Simulation summary

[RPBE] Au self-diffusion along the Σ5 (001) twist grain boundary in fcc Au (remark: the same calculation in r2SCAN missed its lab check): migration barrier of the Au vacancy (along [310]) = 0.08 eV, migration barrier of the Au vacancy (along [-130]) = 0.06 eV